DFT results

With DFT-LDA, we obtain for hexagonal zinc monoselenide (space group P63/mmc, No. 194) an energy of formation of -0.4 eV/atom. Experiment gives ZnSe (stilleite, F-43m) a formation enthalpy of -163 kJ/mol, or -0.845 eV/atom.
Calculations on tetragonal Li2ZnOSe (space group P4/mmm, No. 123) with PBE+U yield a lowest optical phonon at the zone centre (negative if imaginary) of -32.81 cm⁻¹.
Calculations on trigonal vanadium dibromide (space group P-3m1, No. 164) (fixed VI2 cell) with PBE+D3(BJ) yield a net moment of 1.0 μB/atom.
Calculations on SiCO4 (space group Cmmm) (at 15 GPa) with DFT-LDA yield a volume of 6 Å³/atom.
Calculations on monoclinic HfMoO5 (space group Pm, No. 6) with GGA-PBE (remark: without LO-TO splitting) yield a top optical phonon of 846 cm-1.
Calculations on NaNb4O5F (space group P4/mmm) with SevenNet-l3i5 (machine-learned potential) yield a volume of 13 Å³/atom.
Calculations on orthorhombic MgY2NiAg (space group Cmmm, No. 65) with GGA-PBEsol yield a longest distance from Ni to its first shell of neighbours of 3.113 Å.
With GGA-PBEsol, we obtain for tetragonal InNaO (space group P4/mmm, No. 123) (remark: doubtful) a mean Fermi velocity of 6.033 10⁵ m/s.